First-principles data

Task: estimate the r2SCAN result for CoHF$_3$·H$_2$O [#1].
Answer: net spin moment 0.00 μ_B/atom

Task: estimate the r2SCAN result for CaMnGa2Si [P4/nmm].
Answer: net spin moment 0.00 μ_B/atom

Task: estimate the r2SCAN+U+rVV10 result for CuVF6 [P21/c].
Answer: net spin moment 0.00 μ_B/atom

Task: estimate the r2SCAN+rVV10 result for PBr$_4$Cl$_5$ [#1].
Answer: net spin moment 0.00 μ_B/atom